First-principles data

At the r2SCAN level, the cerium tin sulfide Ce3SnS8 in Pm-3m (remark: doubtful: the cell and its end members may not have kept one structure) shows an energy of mixing from CeS2 and SnS2 in the Fm-3m structure of 20.71 meV/atom.